Simulation summary

r2SCAN+rVV10 gives PO (Cmce) a crystallographic density D_x of 2.41 g cm⁻³, a formation energy with respect to competing phases of 340 meV/atom and an energy of cohesion of 4.37 eV atom⁻¹.

r2SCAN gives Mo2CrB6 (R-3m) a crystallographic density D_x of 6.54 g cm⁻³, a formation energy with respect to competing phases of -6 meV/atom, an energy of cohesion of 6.19 eV atom⁻¹ and a D(E_F) of 0.20 per eV per atom.

r2SCAN gives SrTiTeO₅ (P4/mmm) a crystallographic density D_x of 4.88 g cm⁻³, a formation energy with respect to competing phases of 185 meV/atom and an energy of cohesion of 5.26 eV atom⁻¹.

r2SCAN gives NiMnTi2N4 (Cmmm) a crystallographic density D_x of 5.94 g cm⁻³, a formation energy with respect to competing phases of 79 meV/atom, an energy of cohesion of 5.62 eV atom⁻¹ and a D(E_F) of 0.35 per eV per atom.

r2SCAN+U gives Al₂VO₄ (Cmcm) a crystallographic density D_x of 4.18 g cm⁻³ and a formation energy with respect to competing phases of 47 meV/atom.

r2SCAN gives PdHf₂O₅ (P2₁/c) a crystallographic density D_x of 9.46 g cm⁻³, a formation energy with respect to competing phases of 156 meV/atom and an energy of cohesion of 6.72 eV atom⁻¹.

r2SCAN+rVV10 gives CoTiW2S6 (Cmcm) a crystallographic density D_x of 6.80 g cm⁻³, a formation energy with respect to competing phases of 54 meV/atom, an energy of cohesion of 5.49 eV atom⁻¹ and a D(E_F) of 0.16 per eV per atom.

r2SCAN gives TiCrSi2 (Immm) a crystallographic density D_x of 4.80 g cm⁻³, a formation energy with respect to competing phases of 53 meV/atom, an energy of cohesion of 4.87 eV atom⁻¹ and a D(E_F) of 0.50 per eV per atom.

r2SCAN+U+rVV10 predicts that Co₅TeO₈ (R3̄m) has a crystallographic density D_x of 5.86 g cm⁻³.

r2SCAN gives Fe9Sn (I4/m) a crystallographic density D_x of 8.18 g cm⁻³, a formation energy with respect to competing phases of 46 meV/atom, an energy of cohesion of 4.48 eV atom⁻¹ and a D(E_F) of 0.48 per eV per atom.

r2SCAN predicts that LaYGa2O6 (I41/a) has a crystallographic density D_x of 5.91 g cm⁻³, a formation energy with respect to competing phases of 18 meV/atom and an energy of cohesion of 6.06 eV atom⁻¹.

r2SCAN gives CaAuSF (Cmme) a crystallographic density D_x of 6.72 g cm⁻³, a formation energy with respect to competing phases of 59 meV/atom and an energy of cohesion of 4.52 eV atom⁻¹.

r2SCAN gives Y₂MoN₄ (Pnma) a crystallographic density D_x of 5.11 g cm⁻³ and an energy of cohesion of 6.16 eV atom⁻¹.

r2SCAN predicts that Si₃BN₅ (P3̄) has a crystallographic density D_x of 2.96 g cm⁻³, a formation energy with respect to competing phases of 54 meV/atom and an energy of cohesion of 6.15 eV atom⁻¹.

r2SCAN+rVV10 gives InAlNbTe₅ (P1̄) a crystallographic density D_x of 5.57 g cm⁻³, a formation energy with respect to competing phases of 28 meV/atom, an energy of cohesion of 3.68 eV atom⁻¹ and a D(E_F) of 0.12 per eV per atom.

r2SCAN predicts that ZrNiCu2 (Pnma) has a crystallographic density D_x of 8.25 g cm⁻³, a formation energy with respect to competing phases of 60 meV/atom, an energy of cohesion of 4.75 eV atom⁻¹ and a D(E_F) of 0.53 per eV per atom.